Simulation summary

[r2SCAN+rVV10] Ru(0001)/CaO(001) stack (remark: this method failed a lab check: a work of adhesion's change between two substrates): work of interfacial separation per unit area = 1.05 J m⁻², work of adhesion W_ad (at most 2γ_metal) = 1.05 J m⁻², wetting angle θ = 132 °
[r2SCAN+rVV10 with HSE06 band edges] film of hexagonal AuSn(10-10) on tetragonal Sr3Ti2O7(001) (remark: this method failed a lab check: a barrier's change between two metals on one substrate): φ_Bn = 0.338 eV, φ_Bp = 3.11 eV
[HSE06 + spin-orbit coupling] HgxMg1−xTe (x = 0.375)/Hg0.1875Cd0.8125S0.4375Te0.5625, coherently strained to (001)-oriented Hg0.3125Mg0.6875Te: conduction band lineup (Hg0.1875Cd0.8125S0.4375Te0.5625 measured from Hg0.375Mg0.625Te) = -0.508 eV, valence band lineup (Hg0.375Mg0.625Te measured from Hg0.1875Cd0.8125S0.4375Te0.5625) = -0.0722 eV, calculated E_g(Hg0.375Mg0.625Te) = 1.45 eV, calculated E_g(Hg0.1875Cd0.8125S0.4375Te0.5625) = 0.874 eV
[r2SCAN+rVV10] La3Ga2Al9 (space group Immm, orthorhombic): W_ad on Cu(111) (r²SCAN+rVV10) = 2.70 J m⁻², W_ad/W_coh with Cu(111) (r²SCAN+rVV10) = 0.724
[r2SCAN] Tm2Co2Al (space group Immm, orthorhombic): mean atomic volume = 18 Å³ per atom
[r2SCAN+rVV10 with HSE06 band edges] film of cubic Ta(111) on hexagonal MoTe2(0001) (remark: this method failed a lab check: a barrier's change between two metals on one substrate): φ_Bn = 0.343 eV, φ_Bp = 0.865 eV
[r2SCAN+rVV10 with HSE06 band edges] rhombohedral MgPSe3(0001) deposited on orthorhombic Ca2SnO4(010): valence band lineup (MgPSe3 measured from Ca2SnO4) = -0.0537 eV, conduction band lineup (MgPSe3 measured from Ca2SnO4) = -1.53 eV
[r2SCAN+rVV10] bilayer Ca2N: separation work = 1.35 J m⁻², interlayer shear force constant per unit area = 8.26 GPa/nm, vdW gap between facing atomic planes = 3.73 Å
[r2SCAN+rVV10] tetragonal Nb4O5(100)/hexagonal Ru(0001) interface, coincidence cell 2: interface separation energy = 3.88 J m⁻², minimum atom–atom distance between film and substrate = 2.22 Å, contact potential difference Φ(Nb4O5) − Φ(Ru) = -0.907 eV
[r2SCAN+rVV10] cubic Ta(110)/orthorhombic Bi2Al4O9(100) interface (remark: this method failed a lab check: work of separation): interface separation energy = 3.17 J m⁻²
[r2SCAN+rVV10 with HSE06 band edges] P63/mmc Be(0001) on C2/c Bi2Ti4O11(201) (remark: this method failed a lab check: a barrier's change between two metals on one substrate): φ_Bn = 0.410 eV, φ_Bp = 3.15 eV
[r2SCAN+rVV10 with HSE06 band edges] Al3Sc(111)/LaAlO3(10−10) stack: φ_Bn = 1.22 eV
[r2SCAN+rVV10] cubic K2Te(111)/cubic RbBr(100) interface: interface separation energy = 0.239 J m⁻², minimum atom–atom distance between film and substrate = 3.20 Å, interfacial dipole energy = -0.365 eV
[r2SCAN+rVV10] cubic ZrB12(111)/rhombohedral TlSbTe2(0001) interface (remark: this method failed a lab check: work of separation): interface separation energy = 0.615 J m⁻²
[r2SCAN+rVV10] Ir(111)/baddeleyite-type ZrO2(111) stack (remark: this method failed a lab check: a work of adhesion's change between two substrates): work of interfacial separation per unit area = 1.29 J m⁻², work of adhesion W_ad (at most 2γ_metal) = 1.29 J m⁻², wetting angle θ = 124 °
[r2SCAN+rVV10 with HSE06 band edges] film of cubic NbN(100) on cubic NaCl(100) (remark: this method failed a lab check: a barrier's change between two metals on one substrate): φ_Bn = 1.71 eV, φ_Bp = 4.97 eV